Calculated properties

At the r²SCAN level, InCa<sub>2</sub> (space group Pnma) shows a states at the Fermi level per eV per atom of its element (Ca 3d) of 0.44, a states at the Fermi level per eV per atom of its element (In 5s) of 0.006 and a states at the Fermi level per eV per atom of its element (In 5p) of 0.97. According to r2SCAN+rVV10, C4H5N3S (space group P21/c) has a calculated least direct gap of 2.56 eV.